Relaxed structures from a DFT study of the etch step (*Ge)(*GeH)2GeBr + H2O(g) → (*Ge)(*GeH)GeBr(OH) + *GeH2 (H2O breaking the Ge-Ge chain bond) on Ge(110), with one H on each top Ge atom

They can include metastable forms, forms that only their symmetry keeps from distorting, and reference structures, such as a clean host or a free molecule. Many lattices were held, and may come from another functional. Learned potentials proposed many of the starting structures, and made any amorphous part.

A slab (1 Br, 60 Ge, 25 H and 1 O atoms), relaxed in r2SCAN+rVV10 with the first 24 atoms held:
87
Lattice="11.9997 0 0 0 11.3135 0 0 0 27.5" pbc="T T F"
H 2 0.518 6
H 6 0.518 6
H 10 0.518 6
H 0 3.724 6
H 4 3.724 6
H 8 3.724 6
H 2 6.175 6
H 6 6.175 6
H 10 6.175 6
H 0 9.381 6
H 4 9.381 6
H 8 9.381 6
Ge 2 1.414 7.253
Ge 6 1.414 7.253
Ge 10 1.414 7.253
Ge 0 2.828 7.253
Ge 4 2.828 7.253
Ge 8 2.828 7.253
Ge 2 7.071 7.253
Ge 6 7.071 7.253
Ge 10 7.071 7.253
Ge 0 8.485 7.253
Ge 4 8.485 7.253
Ge 8 8.485 7.253
Ge 9.999 0 9.236
Ge 0 4.243 9.236
Ge 4.002 4.244 9.236
Ge 7.999 4.244 9.236
Ge 2 5.657 9.238
Ge 6 5.659 9.24
Ge 10.001 5.658 9.238
Ge 0 9.903 9.236
Ge 4.001 9.9 9.238
Ge 8.002 9.899 9.238
Ge 2.002 11.311 9.236
Ge 6.002 11.31 9.237
Ge 2 1.404 11.235
Ge 6.001 1.407 11.238
Ge 10 1.404 11.236
Ge 0 2.82 11.228
Ge 4 2.824 11.229
Ge 8.001 2.826 11.231
Ge 1.997 7.073 11.231
Ge 6.002 7.072 11.237
Ge 10.005 7.071 11.233
Ge 0.001 8.493 11.234
Ge 4 8.488 11.238
Ge 8.003 8.487 11.237
Ge -0.001 4.225 13.225
Ge 3.995 4.256 13.211
Ge 8.003 4.253 13.217
Ge 1.985 5.653 13.22
Ge 6 5.666 13.239
Ge 10.012 5.654 13.225
Ge 0 9.886 13.248
Ge 1.999 11.308 13.237
Ge 6.002 11.281 13.233
Ge 10.003 11.309 13.238
Ge 3.99 9.881 13.255
Ge 8.013 9.879 13.255
Ge 6.003 1.511 15.131
Ge 2 1.421 15.217
Ge 10.009 1.411 15.224
Ge 0.001 2.81 15.214
Ge 3.97 2.844 15.197
Ge 8.041 2.837 15.204
Ge 1.988 7.055 15.207
Ge 5.999 7.082 15.228
Ge 10.005 7.059 15.213
Ge 3.981 8.442 15.23
Ge 8.014 8.448 15.233
Ge 11.997 8.453 15.226
H 2.021 0.526 16.479
H 9.991 0.519 16.484
H 0.004 3.719 16.468
H 4.012 3.726 16.46
H 7.993 3.717 16.468
H 1.984 6.135 16.453
H 10.016 6.137 16.458
H 5.996 6.154 16.468
H 3.937 9.333 16.49
H 8.059 9.34 16.489
H 11.997 9.354 16.484
Br 5.94 0.248 17.151
H 8.21 11.111 18.226
O 9.013 10.82 18.679
H 8.882 11.093 19.591

A slab (1 Br, 60 Ge, 25 H and 1 O atoms), relaxed in r2SCAN+rVV10 with the first 24 atoms held:
87
Lattice="11.9997 0 0 0 11.3135 0 0 0 27.5" pbc="T T F"
H 2 0.518 6
H 6 0.518 6
H 10 0.518 6
H 0 3.724 6
H 4 3.724 6
H 8 3.724 6
H 2 6.175 6
H 6 6.175 6
H 10 6.175 6
H 0 9.381 6
H 4 9.381 6
H 8 9.381 6
Ge 2 1.414 7.253
Ge 6 1.414 7.253
Ge 10 1.414 7.253
Ge 0 2.828 7.253
Ge 4 2.828 7.253
Ge 8 2.828 7.253
Ge 2 7.071 7.253
Ge 6 7.071 7.253
Ge 10 7.071 7.253
Ge 0 8.485 7.253
Ge 4 8.485 7.253
Ge 8 8.485 7.253
Ge 2 0 9.237
Ge 3.997 4.244 9.235
Ge 7.995 4.242 9.236
Ge 11.996 4.243 9.237
Ge 1.997 5.659 9.239
Ge 5.997 5.659 9.24
Ge 9.996 5.657 9.238
Ge -0.001 9.903 9.234
Ge 3.998 9.899 9.238
Ge 8 9.9 9.238
Ge 5.999 11.309 9.238
Ge 9.998 11.312 9.236
Ge 2 1.404 11.237
Ge 5.998 1.405 11.239
Ge 9.997 1.402 11.237
Ge 3.998 2.824 11.229
Ge 7.998 2.823 11.229
Ge 11.998 2.818 11.226
Ge 1.998 7.075 11.232
Ge 6 7.072 11.237
Ge 10.002 7.074 11.229
Ge 0 8.493 11.231
Ge 4.001 8.492 11.241
Ge 7.999 8.491 11.238
Ge 0.001 4.226 13.221
Ge 3.998 4.251 13.212
Ge 8.002 4.251 13.211
Ge 10.011 5.65 13.215
Ge 1.991 5.651 13.218
Ge 6 5.666 13.237
Ge -0.001 9.889 13.243
Ge 1.999 11.308 13.241
Ge 6.001 11.289 13.242
Ge 10.001 11.31 13.243
Ge 3.992 9.883 13.261
Ge 8.01 9.882 13.258
Ge 6.004 1.528 15.136
Ge 2.002 1.423 15.219
Ge 10.002 1.427 15.22
Ge 0.004 2.814 15.213
Ge 3.966 2.853 15.209
Ge 8.039 2.859 15.211
Ge 10.008 7.049 15.204
Ge 1.996 7.052 15.207
Ge 6.001 7.073 15.233
Ge 0.001 8.443 15.21
Ge 3.988 8.442 15.234
Ge 8.016 8.439 15.229
H 2.014 0.529 16.482
H 9.987 0.532 16.483
H 0.004 3.727 16.464
H 4 3.74 16.464
H 8.006 3.747 16.464
H 1.983 6.135 16.455
H 6.002 6.144 16.471
H 10.021 6.132 16.452
H 0.001 9.343 16.472
H 3.941 9.334 16.494
H 8.064 9.33 16.489
Br 6.007 0.242 17.149
H 6.008 2.515 18.288
O 6.013 3.475 18.412
H 6 3.595 19.366

A slab (1 Br, 60 Ge, 25 H and 1 O atoms), relaxed in r2SCAN+rVV10 with the first 24 atoms held:
87
Lattice="11.9997 0 0 0 11.3135 0 0 0 27.5" pbc="T T F"
H 2 0.518 6
H 6 0.518 6
H 10 0.518 6
H 0 3.724 6
H 4 3.724 6
H 8 3.724 6
H 2 6.175 6
H 6 6.175 6
H 10 6.175 6
H 0 9.381 6
H 4 9.381 6
H 8 9.381 6
Ge 2 1.414 7.253
Ge 6 1.414 7.253
Ge 10 1.414 7.253
Ge 0 2.828 7.253
Ge 4 2.828 7.253
Ge 8 2.828 7.253
Ge 2 7.071 7.253
Ge 6 7.071 7.253
Ge 10 7.071 7.253
Ge 0 8.485 7.253
Ge 4 8.485 7.253
Ge 8 8.485 7.253
Ge 2.001 -0.001 9.238
Ge 3.999 4.244 9.235
Ge 7.997 4.244 9.235
Ge 11.997 4.243 9.237
Ge 1.997 5.658 9.238
Ge 5.998 5.658 9.239
Ge 9.998 5.658 9.238
Ge 0 9.902 9.235
Ge 3.999 9.898 9.24
Ge 8.001 9.898 9.239
Ge 6 11.309 9.237
Ge 9.998 11.311 9.233
Ge 2.002 1.405 11.237
Ge 6.001 1.406 11.238
Ge 9.999 1.404 11.228
Ge -0.001 2.819 11.226
Ge 4.001 2.825 11.228
Ge 8 2.825 11.226
Ge 1.994 7.072 11.231
Ge 6 7.072 11.237
Ge 10.002 7.07 11.233
Ge 3.998 8.488 11.241
Ge 8.001 8.488 11.24
Ge 11.998 8.493 11.231
Ge 10 0.008 13.235
Ge 8.002 4.244 13.214
Ge 11.997 4.215 13.23
Ge 3.997 4.255 13.211
Ge 1.983 5.648 13.218
Ge 10.011 5.646 13.221
Ge 6.003 5.665 13.239
Ge 11.996 9.894 13.239
Ge 1.998 11.31 13.24
Ge 6.002 11.283 13.236
Ge 3.99 9.882 13.258
Ge 8.015 9.885 13.253
Ge 6.004 1.515 15.133
Ge 1.996 1.42 15.223
Ge 10.001 1.411 15.23
Ge 3.968 2.842 15.198
Ge 8.039 2.846 15.214
Ge 11.994 2.805 15.226
Ge 1.989 7.053 15.204
Ge 6.003 7.083 15.229
Ge 10.008 7.054 15.206
Ge 3.982 8.441 15.231
Ge 8.02 8.449 15.23
Ge 11.998 8.453 15.21
H 2.024 0.523 16.483
H 9.993 0.479 16.457
H 4.008 3.729 16.458
H 11.998 3.722 16.473
H 7.991 3.754 16.453
H 1.976 6.139 16.455
H 10.021 6.14 16.457
H 6.005 6.161 16.473
H 3.931 9.329 16.493
H 8.066 9.341 16.49
H -0.001 9.352 16.471
Br 5.961 0.227 17.145
H 8.009 1.275 18.212
O 8.8 1.75 18.503
H 8.595 2.023 19.403

A slab (1 Br, 60 Ge, 25 H and 1 O atoms), relaxed in r2SCAN+rVV10 with the first 24 atoms held:
87
Lattice="11.9997 0 0 0 11.3135 0 0 0 27.5" pbc="T T F"
H 2 0.518 6
H 6 0.518 6
H 10 0.518 6
H 0 3.724 6
H 4 3.724 6
H 8 3.724 6
H 2 6.175 6
H 6 6.175 6
H 10 6.175 6
H 0 9.381 6
H 4 9.381 6
H 8 9.381 6
Ge 2 1.414 7.253
Ge 6 1.414 7.253
Ge 10 1.414 7.253
Ge 0 2.828 7.253
Ge 4 2.828 7.253
Ge 8 2.828 7.253
Ge 2 7.071 7.253
Ge 6 7.071 7.253
Ge 10 7.071 7.253
Ge 0 8.485 7.253
Ge 4 8.485 7.253
Ge 8 8.485 7.253
Ge 2.01 0.007 9.231
Ge 7.988 4.232 9.233
Ge 11.992 4.239 9.23
Ge 1.997 5.641 9.227
Ge 5.997 5.658 9.238
Ge 9.992 5.656 9.236
Ge 0.016 9.915 9.224
Ge 4.005 9.908 9.234
Ge 7.99 9.907 9.238
Ge 9.999 11.302 9.23
Ge 6.002 0.018 9.282
Ge 4.005 4.231 9.251
Ge 1.999 1.395 11.24
Ge 9.995 1.39 11.229
Ge 8.006 2.819 11.231
Ge 11.992 2.806 11.209
Ge 1.999 7.05 11.215
Ge 5.987 7.082 11.225
Ge 10.019 7.145 11.177
Ge 0.025 8.518 11.217
Ge 3.979 8.477 11.211
Ge 7.986 8.512 11.244
Ge 4.002 2.805 11.255
Ge 5.995 1.389 11.356
Ge 8.111 4.385 13.093
Ge 0.001 4.253 13.161
Ge 2.02 5.604 13.189
Ge 6.03 5.65 13.197
Ge 10.084 5.765 13.151
Ge 11.982 9.892 13.248
Ge 9.977 0.003 13.251
Ge 4.047 4.202 13.256
Ge 3.925 9.802 13.257
Ge 7.989 9.876 13.291
Ge 1.981 11.306 13.25
Ge 5.922 11.196 13.369
H 6.856 2.26 14.574
Ge 8.145 3.009 15.049
Ge 11.983 2.876 15.149
Ge 1.935 1.456 15.205
Ge 10.006 1.482 15.194
Ge 1.954 6.97 15.18
Ge 6.006 7.022 15.197
Ge 10.017 7.069 15.206
Ge 3.953 8.315 15.199
Ge 0.018 8.443 15.215
Ge 7.998 8.421 15.247
Ge 3.949 2.833 15.303
Ge 5.634 1.052 15.591
H 7.789 3.765 16.332
H 11.995 3.786 16.403
H 1.909 6.051 16.426
H 6.014 6.088 16.432
H 10.038 6.083 16.401
H 1.786 0.567 16.455
H 9.978 0.659 16.497
O 7.175 0.997 16.545
H 3.896 3.75 16.541
H 3.902 9.153 16.481
H 0.07 9.337 16.479
H 7.991 9.317 16.508
H 6.972 0.604 17.405
Br 4.493 0.057 17.512

A slab (1 Br, 60 Ge, 25 H and 1 O atoms), relaxed in r2SCAN+rVV10 with the first 24 atoms held:
87
Lattice="11.9997 0 0 0 11.3135 0 0 0 27.5" pbc="T T F"
H 2 0.518 6
H 6 0.518 6
H 10 0.518 6
H 0 3.724 6
H 4 3.724 6
H 8 3.724 6
H 2 6.175 6
H 6 6.175 6
H 10 6.175 6
H 0 9.381 6
H 4 9.381 6
H 8 9.381 6
Ge 2 1.414 7.253
Ge 6 1.414 7.253
Ge 10 1.414 7.253
Ge 0 2.828 7.253
Ge 4 2.828 7.253
Ge 8 2.828 7.253
Ge 2 7.071 7.253
Ge 6 7.071 7.253
Ge 10 7.071 7.253
Ge 0 8.485 7.253
Ge 4 8.485 7.253
Ge 8 8.485 7.253
Ge 2.006 0.002 9.229
Ge 10 0.001 9.24
Ge 4.003 4.249 9.237
Ge 11.986 4.234 9.23
Ge 1.983 5.64 9.223
Ge 6.008 5.657 9.237
Ge 9.994 5.657 9.241
Ge 0.006 9.909 9.231
Ge 4.004 9.903 9.229
Ge 8.004 9.904 9.238
Ge 6.006 0.004 9.252
Ge 7.994 4.228 9.26
Ge 2.007 1.413 11.222
Ge 9.998 1.402 11.246
Ge 4.002 2.83 11.232
Ge 11.996 2.819 11.22
Ge 1.986 7.048 11.209
Ge 6.019 7.079 11.222
Ge 10.021 7.106 11.214
Ge 3.981 8.435 11.177
Ge 0.012 8.521 11.236
Ge 8.014 8.51 11.246
Ge 5.984 1.4 11.281
Ge 8.003 2.815 11.28
Ge 2.008 0.01 13.219
Ge 0.012 4.246 13.193
Ge 4.057 4.245 13.224
Ge 8.052 4.292 13.236
Ge 2.013 5.622 13.195
Ge 6.041 5.673 13.216
Ge 10.045 5.714 13.205
Ge 3.903 9.771 13.194
Ge 11.979 9.958 13.234
Ge 5.897 11.149 13.2
Ge 9.959 0.057 13.293
Ge 7.994 9.892 13.28
Ge 2.083 1.457 15.182
Ge 0.104 2.843 15.168
Ge 4.101 2.85 15.239
Ge 1.955 7.014 15.173
Ge 6.01 7.058 15.213
Ge 10.044 7.138 15.199
Ge 3.956 8.358 15.188
Ge 0.036 8.511 15.181
Ge 8.004 8.456 15.249
Ge 10.064 1.529 15.26
Ge 5.683 0.967 15.365
Ge 8.483 3.363 15.444
O 7.406 0.71 15.834
H 9.275 4.486 16.132
H 7.211 3.223 16.289
H 1.995 0.559 16.434
H 0.147 3.773 16.408
H 1.9 6.11 16.429
H 6.007 6.122 16.448
H 3.879 9.251 16.434
H 10.103 0.654 16.536
H 4.1 3.704 16.52
H 10.14 6.286 16.484
H 8.003 9.335 16.519
H 0.086 9.383 16.46
H 7.498 0.764 16.796
Br 4.866 0.139 17.448

A slab (1 Br, 60 Ge, 25 H and 1 O atoms), relaxed in r2SCAN+rVV10 with the first 24 atoms held:
87
Lattice="11.9997 0 0 0 11.3135 0 0 0 27.5" pbc="T T F"
H 2 0.518 6
H 6 0.518 6
H 10 0.518 6
H 0 3.724 6
H 4 3.724 6
H 8 3.724 6
H 2 6.175 6
H 6 6.175 6
H 10 6.175 6
H 0 9.381 6
H 4 9.381 6
H 8 9.381 6
Ge 2 1.414 7.253
Ge 6 1.414 7.253
Ge 10 1.414 7.253
Ge 0 2.828 7.253
Ge 4 2.828 7.253
Ge 8 2.828 7.253
Ge 2 7.071 7.253
Ge 6 7.071 7.253
Ge 10 7.071 7.253
Ge 0 8.485 7.253
Ge 4 8.485 7.253
Ge 8 8.485 7.253
Ge 2.007 0.002 9.23
Ge 9.999 0.001 9.241
Ge 4.002 4.247 9.238
Ge 11.987 4.234 9.23
Ge 1.983 5.64 9.223
Ge 6.006 5.655 9.237
Ge 9.993 5.656 9.241
Ge 0.007 9.909 9.231
Ge 4.005 9.902 9.23
Ge 8.003 9.903 9.24
Ge 6.007 0.005 9.255
Ge 7.992 4.227 9.261
Ge 2.006 1.413 11.224
Ge 9.996 1.404 11.247
Ge 4.002 2.829 11.235
Ge 11.994 2.819 11.22
Ge 1.988 7.047 11.209
Ge 6.02 7.075 11.226
Ge 10.022 7.104 11.216
Ge 3.984 8.434 11.18
Ge 0.013 8.519 11.235
Ge 8.014 8.508 11.247
Ge 5.983 1.4 11.286
Ge 8 2.817 11.284
Ge 2.01 0.006 13.217
Ge 0.009 4.244 13.196
Ge 4.052 4.245 13.227
Ge 8.046 4.291 13.242
Ge 2.009 5.621 13.195
Ge 6.036 5.674 13.225
Ge 10.04 5.713 13.21
Ge 3.908 9.773 13.194
Ge 11.98 9.955 13.231
Ge 5.9 11.153 13.208
Ge 9.962 0.056 13.291
Ge 7.994 9.894 13.278
Ge 2.087 1.45 15.182
Ge 0.111 2.836 15.171
Ge 4.098 2.851 15.242
Ge 1.95 7.015 15.172
Ge 6.006 7.068 15.218
Ge 10.038 7.144 15.201
Ge 3.949 8.362 15.188
Ge 0.032 8.513 15.18
Ge 8 8.465 15.25
Ge 10.074 1.521 15.26
Ge 5.683 0.977 15.371
Ge 8.507 3.365 15.446
O 7.404 0.743 15.849
H 9.333 4.487 16.098
H 7.258 3.254 16.329
H 2.001 0.554 16.436
H 0.15 3.764 16.412
H 1.898 6.112 16.429
H 3.865 9.255 16.434
H 10.105 0.643 16.534
H 4.091 3.704 16.524
H 6.006 6.135 16.456
H 10.131 6.3 16.491
H 7.999 9.347 16.517
H 0.086 9.387 16.457
H 7.496 0.811 16.809
Br 4.866 0.132 17.45
